Computed values

[ωB97M-V//r2SCAN+rVV10] thiophene adsorbed on dried amorphous SiO2, with strained, exposed Si and 1.4 free OH per nm², coverage 0.69 per nm², intact (remark: the same calculation in r2SCAN+rVV10 missed its lab check; one small patch, and a learned potential made the glass; the surface is metastable, as it has a lower form): adsorption energy, defined as E(adsorbate/surface) − E(surface) − E(free adsorbate) = -0.67 eV